First-principles data

decomposition of adsorbed Mo(CO)2 to adsorbed Mo(CO) and adsorbed CO on the Mo(110) surface was studied in harmonic transition-state theory on optB88-vdW//rev-vdW-DF2 (remark: the same calculation in rev-vdW-DF2 missed its lab check on barriers; an earlier saddle may be higher; the saddle is mainly another motion than the bond's breaking), where its 200 °C forward rate constant, log10(k/s⁻¹) equals 9.0, its 300 °C forward rate constant, log10(k/s⁻¹) equals 9.7, its 400 °C forward rate constant, log10(k/s⁻¹) equals 10.2 and its log10 of the reverse rate constant in s⁻¹ at 300 °C, per site at unit coverages equals 12.6.

Within harmonic transition-state theory on optB88-vdW//rev-vdW-DF2, the reaction CHCHCHCC* → CHCHCH* + C2* on Si-terminated hexagonal MoSi2(10-11) (remark: the same calculation in rev-vdW-DF2 missed its lab check on barriers) is found to have a 200 °C forward rate constant, log10(k/s⁻¹) of -11.2, a 300 °C forward rate constant, log10(k/s⁻¹) of -7.0, a 400 °C forward rate constant, log10(k/s⁻¹) of -4.0 and a log10 of the reverse rate constant in s⁻¹ at 300 °C, per site at unit coverages of -2.8.

the reaction CHCHCHC* → CHCHCC* + H* on Si-terminated CoSi2(111) was studied in harmonic transition-state theory on rev-vdW-DF2 (remark: this method missed its lab check on barriers), where its 200 °C forward rate constant, log10(k/s⁻¹) equals -1.3, its 300 °C forward rate constant, log10(k/s⁻¹) equals 1.3, its 400 °C forward rate constant, log10(k/s⁻¹) equals 3.1 and its log10 of the reverse rate constant in s⁻¹ at 300 °C, per site at unit coverages equals 5.2.

Within harmonic transition-state theory on RPBE//rev-vdW-DF2, Mo–Cl bond cleavage in adsorbed MoCl, leaving Mo* and Cl*, on Mo3Si(110) with Si termination is found to have a 200 °C forward rate constant, log10(k/s⁻¹) of 0.0, a 300 °C forward rate constant, log10(k/s⁻¹) of 2.1, a 400 °C forward rate constant, log10(k/s⁻¹) of 3.6 and a log10 of the reverse rate constant in s⁻¹ at 300 °C, per site at unit coverages of 11.8.

Within harmonic transition-state theory on r2SCAN+rVV10//rev-vdW-DF2, the reaction cyclo[C(CH3)(O)CHCHCHCH]* → (MeCp)* + O* on Rh(211) (remark: the same calculation in rev-vdW-DF2 missed its lab check on barriers; the slab's lower magnetic state isn't used) is found to have a 200 °C forward rate constant, log10(k/s⁻¹) of 8.8, a 300 °C forward rate constant, log10(k/s⁻¹) of 9.6, a 400 °C forward rate constant, log10(k/s⁻¹) of 10.1 and a log10 of the reverse rate constant in s⁻¹ at 300 °C, per site at unit coverages of 0.4.

the reaction MoO(NH3)Cl* → MoO(HCl)(NH2)* on Mo/N-terminated β-Mo2N(001) was studied in harmonic transition-state theory on r2SCAN+rVV10//rev-vdW-DF2 (remark: the same calculation in rev-vdW-DF2 missed its lab check on barriers; only an estimate, as no saddle converged), where its 200 °C forward rate constant, log10(k/s⁻¹) equals -14.1, its 300 °C forward rate constant, log10(k/s⁻¹) equals -9.1, its 400 °C forward rate constant, log10(k/s⁻¹) equals -5.5 and its log₁₀ of the backward rate constant k_b (s⁻¹) at 300 °C equals 10.1.

*SiF3CH3 → *SiF2CH3 + *F on t-WSi2(112) (tetragonal phase, Si-terminated) was studied in harmonic transition-state theory on RPBE//rev-vdW-DF2 (remark: the reactant is unbound in this method, so this means little), where its 200 °C forward rate constant, log10(k/s⁻¹) equals -1.5, its 300 °C forward rate constant, log10(k/s⁻¹) equals 0.9 and its 400 °C forward rate constant, log10(k/s⁻¹) equals 2.5.

the reaction Si(CH3)3(OC(CH3)(CHC(CH3)(O)))* → acac* + Si(CH3)3* on Ir(111) (acac: acetylacetonate) was studied in harmonic transition-state theory on optB88-vdW//rev-vdW-DF2 (remark: the same calculation in rev-vdW-DF2 missed its lab check on barriers), where its 200 °C forward rate constant, log10(k/s⁻¹) equals -1.1, its 300 °C forward rate constant, log10(k/s⁻¹) equals 1.4, its 400 °C forward rate constant, log10(k/s⁻¹) equals 3.1, its log10 of the reverse rate constant in s⁻¹ at 300 °C, per site at unit coverages equals 1.1 and its log10 of the reactive sticking coefficient at 300 °C equals -0.4.